Crystal, Case, Functional, Remark, Configuration-coordinate difference ΔQ between the q = +2 and q = +1 equilibrium geometries [amu^½ Å], Maximum ionic displacement between the +2 and +1 charge states [Å]
monoclinic Ga₂O₃, "vacancy–calcium defect pair (V(Ga)–Ca(Ga)), first Ga site 4-coordinate by O, mean 1.84 Å, second Ga site 4-coordinate by O, mean 1.84 Å, spin-only moments 4 μB (charge +2) and 3 μB (charge +1), charge +1 in a higher-lying local minimum", HISS, it has rearranged away from the named sites; one charge is never the lowest (negative U); the same atoms are lower as another defect; the spin is unsure, 2.70, 0.19